[DFT (r2SCAN)] Ti_Al substitutional defect at the Σ11 (113)/[1-10] symmetric tilt GB in L1₂ Al3Sc, with 1.81 solute atoms per square nanometre: shortest Ti-Sc distance = 2.89 Å, shortest Ti-Al distance = 2.91 Å, Bader charge of the Ti solute = 0.58 e, expansion normal to the boundary, relative to the clean one = 0.06 Å